Calculated properties

With DFT-PBEsol, we obtain for In4GaSb5 in R3m a lowest optical phonon frequency at Γ (imaginary shown as negative) of 25.19 1/cm.

Calculations on a nanosheet of In2SeS in R3m, rhombohedral (3 monolayers) with r2SCAN+D3(BJ) (remark: doubtful) yield an ionisation energy of 6.2 eV.

With PET-OMat-S (machine-learned potential), we obtain for a neutral missing molybdenum atom in W3MoB8 in P3m1, trigonal (48 atoms per supercell, pure elements as reference) a defect formation energy of 2.8 eV.

Calculations on Ba2Sr2Hf3ZrO12 in P4mm, tetragonal with MACE-MPA-0+D3(BJ) (machine-learned potential) yield an average volume per atom of 14 Å³ per atom.

Calculations on an arsenic dopant on a sulfur site (site 1 of 3) in Hf2ZrS6 in P-3m1, trigonal (1-in-24 replacement) with r2SCAN+D3(BJ)-ATM (remark: doubtful: the moment doesn't fit the electron count, so bands are partly filled on this k-mesh) yield a calculated maximum gap around the Fermi energy of 0.516 eV and a calculated HOMO-LUMO energy gap ΔEHL of 0.000 eV.

Calculations on a phosphorus dopant on a selenium site in AgCrSSe in R3m, rhombohedral (1-in-7 replacement) with DFT-PBE yield a length of lattice vector a of 3.629 Å, a c-axis length of 20.67 Å, a ⟨d⟩ from the doped site to its 6 NNs of 2.494 Å and a relative variation of the volume per atom of -1.499 %.

Calculations on a nanosheet of BiSbSeTe2 in C2/m, monoclinic (2 monolayers) with rSCAN yield a calculated Eg^dir of 0.607 eV.

Calculations on Mg8O7N in Fmmm (close pair) with DFT-PBE yield a net spin magnetisation per cell of 2 μB and a maximum atom-resolved spin moment of 0.862 μB.

Calculations on a (110) film of TaC (about 9 Å thick, with Nb for the outermost Ta) with DFT-r2SCAN yield an electron work function of 3.7 eV.

Calculations on the (010) surface plane of AlH3 (alane) in Pnnm, orthorhombic (d_slab = 11.1 Å) with HSE06@PBE yield an electron affinity of 3.0 eV.

Calculations on Sn3Ge5 in P-43m, cubic with DFT-r2SCAN yield a N(E) within ~0.4 eV of EF of 0.046 states/eV per atom, a modulus of rigidity (Hill average) of 38.53 GPa, a VRH-averaged elastic modulus E of 94.47 GPa, an enthalpy of mixing ΔH_mix with respect to pure Fd-3m tin and Fd-3m germanium of 45.67 meV per atom, an isotropic Poisson ratio (VRH) of 0.226 and a Vickers hardness HV from an empirical formula of 5.819 GPa.

Calculations on the (010) surface plane of HfGeO4 (hafnium germanate) in Cmmm, orthorhombic (d_slab = 10.0 Å) with DFT-PBE yield a specific surface energy of 1.2 J m⁻².